ScInN₂ (R-3m, rhombohedral) by GW (G₀W₀@PBE) -> calculated minimum vertical band gap 3.068 eV
VO₂ (I4/m, tetragonal) by LAK -> average DOS within approximately ±0.4 eV of the Fermi level 0.355 states/eV per atom, spin polarization ratio near the Fermi energy 99.99 %, largest on-site spin moment 1.107 Bohr magnetons
CuAg₂Sn (Fm-3m, cubic) by LDA -> average DOS within approximately ±0.2 eV of the Fermi level 0.207 states/eV per atom, ⟨vF⟩ 12.24 10⁵ m/s
In7Te10 (R32), +2.4% biaxial strain in the (11-20) plane by HSE06@PBE -> calculated band gap 1.65 eV
monoclinic GaAlO₃, -1.2% equibiaxial strain in (010) by PBE (remark: doubtful) -> hole conductivity effective mass (directional harmonic mean) 4.180 m_e
Sc2PbSnO6 (R-3) by PBE -> electron effective mass m* 0.96 m_e
Bi₂AsPO₈ (C2, monoclinic), keeping the Au₂AsPO₈ lattice by r2SCAN -> calculated minimum vertical band gap 4.007 eV
LaYAl₂O₆ (P4/mmm, tetragonal), uniaxially strained by +0.8% along [001] by SevenNet-l3i5 (machine-learned potential) -> ΔE vs. the undeformed cell 0.501 meV atom⁻¹, stress along the uniaxial loading direction (positive for tension) 1.876 GPa